Computed values

formula & space group & method & real part ε1 of the complex permittivity for 633 nm light & ε″(633 nm) \\
\hline
Au5Zn3 & Immm & DFT-r2SCAN & -15 & 8.6 \\
Nb2Zn3Al & R-3m & DFT-r2SCAN & 6.1 & 18 \\
ScAg2Bi & P4/mmm & DFT-r2SCAN & -3.1 & 21 \\
Ba2Pt8As & Amm2 & DFT-r2SCAN & -3.9 & 23 \\
ThRhSi3 & I4mm & DFT-r2SCAN & 8.7 & 25 \\
Pb2AsI & R-3m & r2SCAN+rVV10 & 26 & 16 \\
Hf4TaN4 & I4/m & DFT-r2SCAN & -2.9 & 22 \\
Mg2HfSn & P4/mmm & DFT-r2SCAN & 0.55 & 17 \\
RuRhAl2 & P4/mmm & DFT-r2SCAN & 3.4 & 9.0 \\
ordered Ta0.5Nb0.5Al3 & P4/mmm & DFT-r2SCAN & 20 & 32 \\
Ti3WMn2 & P4/mmm & DFT-r2SCAN & 0.52 & 17 \\
MgPtIn & P-62m & DFT-r2SCAN & -16 & 16 \\
Mg8Rh2Pt & C2/m & DFT-r2SCAN & -6.8 & 14 \\
Mg3Zr4 & P6_3/m & DFT-r2SCAN & -0.32 & 22 \\
LaIrZn2 & Cmcm & DFT-r2SCAN & -2.0 & 19 \\
MgZrPdCu & F-43m & DFT-r2SCAN & -0.45 & 12 \\
CaSi3 & I4/mmm & DFT-r2SCAN & -3.7 & 23 \\
La2Ru3B5 & C2 & DFT-r2SCAN & 7.2 & 17 \\
Zr3Ga & Pm-3m & DFT-r2SCAN & -1.4 & 20 \\
MgHfIr2 & P4/mmm & DFT-r2SCAN & -5.9 & 25 \\
Hf2TiAl & P4/mmm & DFT-r2SCAN & -5.2 & 28 \\
Ca5Au6 & Immm & DFT-r2SCAN & -1.3 & 9.0 \\
ScNi2Al5 & I4/mmm & DFT-r2SCAN & 1.2 & 19 \\
Ba2MgAg7 & P-4m2 & DFT-r2SCAN & -11 & 11 \\
Zr4InSnC2 & P-6m2 & DFT-r2SCAN & 2.8 & 17 \\
YRhSb & Pnma & DFT-r2SCAN & 5.5 & 13 \\
Co2GeP & P2_1/c & DFT-r2SCAN & 4.3 & 22 \\
ScNbZn17 & R3m & DFT-r2SCAN & 6.7 & 29 \\
Ca5YIn6 & Immm & DFT-r2SCAN & -6.5 & 20 \\
MoCrPt6 & P4/mmm & DFT-r2SCAN & -1.8 & 30 \\
CaIr2Ga3 & Cmcm & DFT-r2SCAN & -6.2 & 12 \\
Nb3CoAl3Ge2 & P-62m & DFT-r2SCAN & 4.4 & 24 \\